Calculated properties

## hydroxylated monoclinic ZrO2(-111), with 4.5 bridging OH per nm², reaction O-H* + Zr(NEt2)4 → O-Zr(NEt2)3* + HNEt2 (first ligand exchange), 1.33 nm² cell
RPBE//r2SCAN+rVV10 results
remark: r2SCAN+rVV10 missed its lab check on barriers; a barrierless path may exist; includes a rearrangement after desorption
overall kinetic barrier (largest E_later − E_earlier over all pairs of states, counting desorption): 1.56 eV

## (2×1)-reconstructed Si(100) surface with each dimer atom capped by a single Cl, etch step Cl2(g) → Cl (on the site's neighbour Si) + Cl (on the site's own Si), with the surface's Si-Si parted (the first reaction of Cl2 near the Si-Si back bond of (*O)(*Si)(*SiCl)SiCl; O inserted in one of its back bonds), 1.18 nm² cell
rev-vdW-DF2//r2SCAN+rVV10 results
remark: r2SCAN+rVV10 missed its lab check on barriers; another bond may react more easily
activation energy from the adsorbed state: 0.46 eV
transition-state energy relative to the separated reactants: 0.25 eV
backward activation energy E_a,b: 2.45 eV
ΔE‡_overall (maximum of E_j − E_i with state j after state i): 0.46 eV

## sapphire (Al₂O₃), platinum at the aluminum position
DFT-r2SCAN results
remark: the spin is unsure
unpaired-spin count for q = -5: 0.0

## clean anatase TiO₂(101) surface, Co atom (bonded to 7 C) of intact adsorbed CoCp(CO)2, coverage 0.86 per nm²
PBEsol ΔSCF on r2SCAN+rVV10 geometries results
remark: not checked against measurements; less sure for a transition metal in a compound
ΔBE Co 2p3/2 (ref. Co bonded to 7 C in gaseous CpCo(CO)2): -0.23 eV

## vacancy-compensated La-doped HfO₂ in the antipolar Pbca structure, 6.25% La on cation sites, 1.56% V_O on O sites, clamped to the polar phase's (111) plane at +2% biaxial strain, in its own lowest orientation, one quasi-random Hf30La2O63 cell
DFT-r2SCAN results
remark: not checked against measurements
smallest pseudocubic lattice constant: 5.106 angstrom
middle pseudocubic lattice parameter: 5.128 angstrom
largest pseudocubic lattice parameter: 5.300 angstrom

## reaction Cu(acac)2(g) + H2(g) → Cu(s) + Hacac(g) + CH3CCH(g) + CH2CO(g) + H2O(g), Hacac: acetylacetone (enol), acac: acetylacetonate
ωB97M-V with measured sublimation enthalpies results
remark: this method missed its lab check
Δ_rH(298 K): 2.11 eV

## the reactant complex of the gas-phase reaction MoCl5 + SiH3OH → Mo(OSiH3)Cl4 + HCl, doublet; second reactant: a molecular model of a lone silanol, in its smallest model; surface modeled: silica
ωB97M-V//ωB97X-D3(BJ) results
remark: not checked against measurements
enthalpy at 298 K with respect to the infinitely separated reactants: -58.1 kJ/mol

## bare AlN(10-10), surface Al atom (bonded to 3 N, and to N of the adsorbate; 0.1 Å above the adsorbate-free surface's top heavy atom; one of 3 alike) beside reacted Hf(NEtMe)4 (split into C9H24HfN3 (on Al and N) and C3H8N (on Al)), coverage 0.59 per nm²
r2SCAN ΔSCF on r2SCAN+rVV10 geometries results
remark: its lab check passed, but had no case like this; other products may be lower
Al 2p3/2 core-level shift with respect to the substrate line: 0.43 eV
Al 2p3/2 CLS in the initial-state approximation, relative to the substrate peak: 0.39 eV
final-state contribution to the Al 2p3/2 core-level shift relative to the substrate peak: 0.04 eV

## otherwise hydrogen-terminated diamond(111), reaction H(g) + SiH2Cl* → SiH2* + HCl(g) (abstraction by a radical) at a surface C atom, a neighbouring C bears H, 0.88 nm² cell
r2SCAN+rVV10 results
remark: this method missed its lab check on barriers
activation energy from the adsorbed state: 0.43 eV
transition-state energy relative to the separated reactants: 0.32 eV
ΔE‡_rev (adsorbed products): 0.51 eV
overall kinetic barrier for reaction and desorption (largest cumulative climb between any state and a later one): 0.43 eV

## clean hexagonal 4H-SiC(112̄0), surface Si atom (bonded to 3 C, and to C of the adsorbate; 0.1 Å above the adsorbate-free surface's top heavy atom) beside reacted SiMe3(NMe2) (split into C4H12NSi (on C and Si) and CH3 (on Si)), coverage 0.93 per nm²
r2SCAN ΔSCF on r2SCAN+rVV10 geometries results
remark: its lab check passed, but had no case like this; other products may be lower
Si 2p3/2 binding energy (referenced to the vacuum level of the adsorbate-free surface, calibrated to one measured line): 105.39 eV
Si 2p3/2 core-level shift with respect to the substrate line: -0.14 eV
Si 2p3/2 CLS in the initial-state approximation, relative to the substrate peak: -0.37 eV
final-state contribution to the Si 2p3/2 core-level shift relative to the substrate peak: 0.23 eV

## restructured C54 TiSi₂(001) with 5.1 N nm⁻² adsorbed on the initially bare surface, 1.57 nm² cell
rev-vdW-DF2//r2SCAN+rVV10 results
remark: a rebuilt layer, which a real surface needn't reach
surface work function: 4.63 eV
work function change relative to the unmodified surface: 0.04 eV

## CH₃CCH on the Al-terminated (101̄1) surface of Ni₂Al₃
optB88-vdW//rev-vdW-DF2 results
remark: the same calculation in rev-vdW-DF2 missed its lab check
adsorbate binding energy (negative = attractive): -2.72 eV
E_f (vs. CH₄(g), H₂(g)): 2.05 eV

## dissociation of adsorbed MoO₂Cl₂ into adsorbed MoO₂Cl and Cl on CO-precovered Mo(110) (7.1 CO per nm²), 1.12 nm² cell
RPBE//rev-vdW-DF2 results
apparent activation energy relative to the gas-phase reactant: -1.06 eV
transition-state destabilisation relative to the clean surface, both energies referenced to the gas (positive = less stable): 1.33 eV

## amorphous InGaZnO₄ with 2 F substituted for each O at 3.4 per nm², from the bare surface, recoil ejection of GaF from the surface, kick along the outward normal to the group GaF as a whole with ligands that it shared with its neighbours, which has 2 Ga-O, 2 Ga-F and 1 F-Zn bonds to the surface and whose Ga lies 1.52 Å below the highest atom, 1.16 nm² cell at 0 K
RPBE on r2SCAN geometries results
remark: not checked against measurements; a learned potential made the glass
E_removal (neutral GaF to infinite separation, unrelaxed): 7.54 eV

## amorphous InGaO_x (In/Ga = 1/5), O atom (bonded to 3 Ga; 2.99 Å from the defect) at an O vacancy (charge 0; the missing O was bonded to 1 In and 2 Ga; nearest metals Ga at 1.3 Å, Ga at 1.4 Å, In at 2.6 Å, Ga at 3.3 Å and In at 3.7 Å)
LAK on r2SCAN geometries results
remark: such values missed their lab check; a learned potential made the glass
C_Q (e²qQ/h) of ¹⁷O: 4.58 MHz

## O vacancy with added NH near the interface of monoclinic HfO₂(001) on amorphous SiO₂, 6.2 Å into the amorphous SiO2 from interface 1
DFT-HSE06 results
remark: one site in one model
net spin moment, q = 0: 0.00 μB